Simulation summary

Ni3CuGe4 (Pm); r2SCAN+rVV10; compression modulus: 123 GPa
chalcopyrite AgGaTe2; r2SCAN; compression modulus: 46 GPa; vs experiment: bulk modulus 35.7 GPa (chalcopyrite)